SrGeWO6 (space group P312), (11-22) surface, ending in half a plane of O over O, half a plane of O and SrGeW, from the bulk band edges by r2SCAN -> IP 8.38 eV
ordered GaSb0.125As0.875 (100) (space group #216), terminated by a half layer of Ga, with 4 As beneath, from the bulk band edges by r2SCAN -> IP 4.39 eV
calcium peroxide (001) (space group #139), O-terminated, with Ca beneath, from the bulk band edges by HSE06 -> IP 6.51 eV
CdCu2GeTeSe3 (20-1) (space group #8), Ge-terminated, with CdSe2 beneath, from the bulk band edges by HSE06 -> IP 5.30 eV
Ta2Mg2O7 (001) (space group #2), O-terminated, with O and Ta beneath, from the bulk band edges by HSE06 -> IP 8.90 eV
In7Te10 (10-11) (space group #155), terminated by InTe1.5 (out of In2Te2), with Te beneath, from the bulk band edges by HSE06 -> IP 5.70 eV
Li5La5Si4N12 (space group P-4b2), (101) surface, ending in Li over La, N, LiSi (out of LiLaSiN2) and N, from the bulk band edges by r2SCAN -> IP 3.72 eV
Ta2Sr3O8 (001) (space group #15), terminated by a half layer of Sr, with O beneath, from the bulk band edges by HSE06 -> IP 6.19 eV
ordered Mg0.5Cd0.5Se (01-18) (space group #160), MgCdSe2-terminated, with MgCdSe2 beneath, from the bulk band edges by r2SCAN+rVV10 -> IP 6.15 eV
AgLa2F8 (110) (space group #12), F-terminated, with LaF beneath, from the bulk band edges by r2SCAN -> IP 7.36 eV
chalcopyrite zinc silicon nitride (101), terminated by a half layer of N, with Zn beneath, from the bulk band edges by r2SCAN -> IP 6.26 eV
ordered Sr3.5Ca0.5PtO6 (02-21) (space group #155), O-terminated, with Sr2O (out of Sr2O2) and O beneath, from the bulk band edges by r2SCAN -> IP 3.89 eV
MnInGaF6 (space group P312), (2-1-14) surface, ending in 2 F (out of MnInGaF4) over F, MnInGaF2 (out of MnInGaF4) and F, from the bulk band edges by HSE06 -> IP 6.86 eV
barite-type barium selenate (001), O-terminated, with O and Ba beneath, from the bulk band edges by HSE06 -> IP 8.49 eV
CuBiO3 (001) (space group #62), terminated by Bi (out of Bi2Cu2), with 2 O, O, BiCu2 (out of Bi2Cu2) and O beneath, from the bulk band edges by HSE06 -> IP 4.21 eV
AlHg2AgS4 (101) (space group #121), terminated by a half layer of Ag, with S beneath, from the bulk band edges by r2SCAN -> IP 6.10 eV